According to HSE06, Bi substituting for Te (site 5 of 6) in HfMo3Se2Te6 (P3m1) (1 in 24) (remark: doubtful: it includes the strain energy of another functional's geometry) has an energy of substitution of 1.71 eV.
According to GGA-PBEsol, a Sb dopant on a Pd site (site 1 of 2) in Pd3NiSe4 (P42/m, #84) (on 1 of 12 sublattice sites) has an energy of substitution of 0.47 eV.